BaAl3Si in I4mm, #107 | DFT (PBEsol) | mean formation energy of a set of vacancies 0.98 eV
Th2S3 in Pnma | r2SCAN+rVV10 (remark: the magnetic order is undecided) | magnetization M 0.06 Bohr magnetons per atom
RbNa8Ag4 in I4/mmm, #139 | DFT (r2SCAN) | magnetization M 0.00 Bohr magnetons per atom
B-Ta2O5(11-1) surface in C2/c, #15 | DFT (r2SCAN) | specific surface energy 1.13 J/m^2
LaRh3(0001) surface in R-3m, #166 | the study of a molecule's splitting in DFT (r2SCAN, on a path from the gas that only a learned potential relaxed) (remark: on (0001)) | kinetic barrier to dissociative adsorption of H2 gas with the r2SCAN meta-GGA 0 eV
Ta4MoC4 in I4/m, compare: mixture | PBEsol against the same mixture relaxed again | PBEsol decomposition energy ΔE_decomp (compound minus competing-phase mixture) -8 meV/atom
Cu2InGaTe4 in I-4 | the study of doping limits (r2SCAN+rVV10, against HSE06's band edges) | E_CBM − E_pin for n-type doping 0.592 eV | p-type pinning energy relative to the VBM -0.34 eV
Zn3Al2S6 in R3, #146 | DFT (r2SCAN) | donor level depth EC − ED (hydrogenic model) 59.0 meV | donor Bohr radius 15.4 angstrom | static relative permittivity εr screening a point charge 8.0
Hf8Ti24N32Cl in Amm2, #38, no spin | DFT (r2SCAN) | calculated density 7.59 g/cm3 | atomization energy per atom 6.69 eV/atom | density of states at the Fermi level 0.392 per eV per atom
alpha-quartz BeF2 in P3121, #152 | hybrid DFT (HSE06) | calculated smallest valence-to-conduction band separation at the same k-point 11.16 eV
Cu2BeSnTe4 in I-4, #82 | the study of doping limits (r2SCAN+rVV10, against HSE06's band edges) | E_CBM − E_pin for n-type doping 0.333 eV | p-type pinning energy relative to the VBM -0.19 eV
DyAl in Pm-3m | DFT (r2SCAN) | minimum site-exchange energy of two unlike atoms 1.84 eV
Pd7TlGe2 in I4/mmm, #139 | DFT (r2SCAN) | V/N 16.4 Å3/atom
Mg2NiO3 in C2/m, #12 | DFT (r2SCAN) | calculated density 4.67 g/cm3 | energy above the convex hull of competing phases 17 meV/atom | atomization energy per atom 5.14 eV/atom
Y2IrAl8 in P4/mmm, #123, neutral Y vacancy | DFT (r2SCAN) | total magnetic moment change ΔM upon vacancy formation 0.00 μB
Ti2In2C in P-3m1, #164, no spin | DFT (r2SCAN) | V/N 16.6 Å3/atom
Mn5Ga(31-2) surface in C2/m, #12 | DFT (r2SCAN) | WF 4.38 eV
Fe5Ni6Ge in P4/mmm, #123, elements: metals | DFT (r2SCAN) | minimum site-exchange energy of two unlike atoms -0.27 eV
thiospinel CoRh2S4 in Fd-3m | r2SCANh | V/N 17.2 Å3/atom
Hf3TaN4 in Pm-3m | DFT (r2SCAN) | bulk modulus B0 299 GPa
AgAlTe2 in I-42d, neutral Al vacancy, Al-rich | DFT (r2SCAN) | E_form 3.39 eV
CoTe2O5 in Pbcn, #60 | r2SCAN+U | magnetization M 0.00 Bohr magnetons per atom
UV2O6(10-11) surface in P-31m, #162 | DFT (r2SCAN) | WF 4.41 eV
Na3SbTe3 in P213 | r2SCAN+rVV10 | formation energy -0.78 eV/atom